PBE0-D3(BJ)//ωB97X-D3(BJ) run on the gas-phase dissociative ionization e⁻ + As(tBu)Cl2 → As(tBu)Cl + Cl⁺ + 2 e⁻ (remark: not checked against measurements) finished: thermochemical reaction threshold ΔE(0 K) = 16.33 eV
r2SCAN-D4//ωB97X-D3(BJ) run on InH⁺ + OH + 2e⁻ channel in electron ionization of gas-phase InH(OH) (remark: not checked against measurements) finished: thermochemical reaction threshold ΔE(0 K) = 10.45 eV
PBE0-D3(BJ)//ωB97X-D3(BJ) run on gas-phase reaction e + TiO(OH)2 → Ti(OH)2 + O⁺ + 2e (remark: not checked against measurements) finished: thermochemical reaction threshold ΔE(0 K) = 20.43 eV
PBE0-D3(BJ)//ωB97X-D3(BJ) run on dissociative attachment of a free electron to SnHBr2 (gas phase, products SnBr2⁻ and H) (remark: not checked against measurements) finished: thermochemical reaction threshold ΔE(0 K) = -0.65 eV
r2SCAN-D4//ωB97X-D3(BJ) run on gas-phase dissociative electron attachment e⁻ + GeH3(OSiMe3) → GeH3⁻ + OSiMe3 (remark: not checked against measurements) finished: thermochemical reaction threshold ΔE(0 K) = 2.59 eV
PBE0-D3(BJ)//ωB97X-D3(BJ) run on gas-phase dissociative electron attachment e⁻ + Ta(NtBu)(NH2)3 → Ta(NtBu)(NH2)2 + NH2⁻ (remark: not checked against measurements) finished: thermochemical reaction threshold ΔE(0 K) = 3.80 eV
CCSD(T)//ωB97X-D3(BJ) run on the gas-phase dissociative ionization e⁻ + SnCl3Br → SnCl2Br + Cl⁺ + 2 e⁻ (remark: not checked against measurements) finished: thermochemical reaction threshold ΔE(0 K) = 16.46 eV
r2SCAN-D4//ωB97X-D3(BJ) run on gas-phase reaction e + TiHF → TiF + H⁺ + 2e (remark: not checked against measurements) finished: thermochemical reaction threshold ΔE(0 K) = 16.35 eV